First-principles data

Formula  Space group  Method  Remark  Result
Ga3InN4  Pmm2  GGA-PBEsol  -  K0 172 GPa
bismuth antimonate (BiSbO4)  Cmmm  r2SCAN meta-GGA  doubtful: two programs disagree under PBEsol  optical extinction coefficient at a wavelength of 589 nm 0.003; refractive index n (λ = 193 nm) 2.303; optical extinction coefficient at a wavelength of 193 nm 1.030